DFT results

MgIr2O6 [P42/mnm], (001) surface, 9.3 Å film; DFT (PBEsol); DOS near E_F (about ±0.2 eV): 0.683 states/eV per atom
TiCoCu2 [#69]; r2SCAN meta-GGA; cell length a: 4.877 angstrom; lattice constant b: 4.874 angstrom; cell length c: 8.033 angstrom; theoretical density: 8.136 g/cm³; avg. NN distance r_NN: 2.437 angstrom; average distance d_avg from Ti to the 12 nearest atoms: 2.577 angstrom